Formula; Case; Theory; Remark; Result
clean (110) facet of W; "reaction Hf(NMe2)4 → C8H23HfN4* + H* (by C-H scission; Hf(NMe2)4 = tetrakis(dimethylamido)hafnium) at a full inhibitor layer of (tert-butyl)(dimethylamino)dimethylsilane (bound by SiMe2(tBu)(NMe2) → SiC8H20N* + ½ H2; 2.0 per nm²), lateral cell area 1.48 nm², under 10 Pa of gas"; transition-state theory on r²SCAN+rVV10; "not checked against measurements; the inhibitors move aside, over an unknown barrier; with estimated vibrations"; "Arrhenius activation energy Ea with the adsorbed state as initial state, T = 250 °C 2.21 eV; lg(A/s⁻¹) for the forward reaction of the adsorbed reactant, T = 250 °C 8.5; log k (base 10, k in s⁻¹) for the surface reaction from the adsorbed state at 250 °C -12.8; decadic logarithm of the reaction probability per incident molecule at 250 °C -25.8"
amorphous HfO2 surface with an OH density of 6.7 nm⁻²; "reaction O-H* + HfCl4 → O-HfCl3* + HCl at a full inhibitor layer of CF3C2H4SH (bound by CF3C2H4SH + OH* → C3H4SF3* + H2O; 3.3 per nm²), less one molecule per cell,, lateral cell area 1.19 nm², under 10 Pa of gas"; transition-state theory on rev-vdW-DF2//r²SCAN+rVV10; "not checked against measurements; one patch of a glass that a learned potential made; with estimated vibrations"; "Arrhenius activation energy Ea with the adsorbed state as initial state, T = 250 °C 0.79 eV; log k (base 10, k in s⁻¹) for the surface reaction from the adsorbed state at 250 °C 5.5; log10 of the rate constant of the reverse reaction in s⁻¹ at 250 °C 11.3; decadic logarithm of the reaction probability per incident molecule at 250 °C -0.1"
OH-terminated α-cristobalite SiO2(101) (single silanols, 4.9 OH/nm²); reaction Mo(CO)6 → Mo(CO)5* + CO, lateral cell area 1.63 nm², under 10 Pa of gas; transition-state theory on optB88-vdW//r²SCAN+rVV10; r2SCAN+rVV10 missed its lab check on sticking probabilities; "Arrhenius activation energy Ea with the adsorbed state as initial state, T = 250 °C 1.27 eV; log k (base 10, k in s⁻¹) for the surface reaction from the adsorbed state at 250 °C 0.7; log10 of the rate constant of the reverse reaction in s⁻¹ at 250 °C 6.3; decadic logarithm of the reaction probability per incident molecule at 250 °C -10.6"
bare Ru(0001); "reaction Ta(NtBu)(NMe2)3 → C10H26N4Ta* + H* (by C-H scission; Ta(NtBu)(NMe2)3 = (tert-butylimido)tris(dimethylamido)tantalum) at a full inhibitor layer of butanethiol (bound by BuSH → C4H9S* + ½ H2; 5.7 per nm²), 1.57 nm² cell, gas at 10 Pa"; transition-state theory on r²SCAN+rVV10; "not checked against measurements; a surface atom is drawn up, over an unknown barrier; from a constrained structure, not a true saddle; with estimated vibrations"; "Arrhenius activation energy Ea with the adsorbed state as initial state, T = 250 °C 5.19 eV; lg(A/s⁻¹) for the forward reaction of the adsorbed reactant, T = 250 °C 8.8; log k (base 10, k in s⁻¹) for the surface reaction from the adsorbed state at 250 °C -41.2; decadic logarithm of the reaction probability per incident molecule at 250 °C -54.8"
F-terminated TiN(111) (a full F monolayer on the sites of the next N layer); reaction F* + MoCl5 → Cl* + MoFCl4, lateral cell area 0.93 nm², under 10 Pa of gas; transition-state theory on r²SCAN+rVV10; "this method missed its lab check on sticking probabilities; an approximate top, which may be no true saddle; with estimated vibrations"; "Arrhenius activation energy Ea with the adsorbed state as initial state, T = 250 °C 0.92 eV; lg(A/s⁻¹) for the forward reaction of the adsorbed reactant, T = 250 °C 11.8; log k (base 10, k in s⁻¹) for the surface reaction from the adsorbed state at 250 °C 2.9; log10 of the rate constant of the reverse reaction in s⁻¹ at 250 °C -0.3; decadic logarithm of the reaction probability per incident molecule at 250 °C -6.9"
clean (111) facet of Cu; "reaction Ru(EtCp)(dmpd) → C14H19Ru* + H* (by C-H scission; Ru(EtCp)(dmpd) = (2,4-dimethylpentadienyl)(ethylcyclopentadienyl)ruthenium) at a full inhibitor layer of acetylacetone (enol) (bound by Hacac → C5H7O2* + ½ H2; 2.7 per nm²), less one molecule per cell,, lateral cell area 1.48 nm², under 10 Pa of gas"; transition-state theory on r²SCAN+rVV10; "not checked against measurements; the inhibitors move aside, over an unknown barrier; with estimated vibrations"; "Arrhenius activation energy Ea with the adsorbed state as initial state, T = 250 °C 1.32 eV; lg(A/s⁻¹) for the forward reaction of the adsorbed reactant, T = 250 °C 14.1; log k (base 10, k in s⁻¹) for the surface reaction from the adsorbed state at 250 °C 1.4; log10 of the rate constant of the reverse reaction in s⁻¹ at 250 °C 4.6; decadic logarithm of the reaction probability per incident molecule at 250 °C -7.6"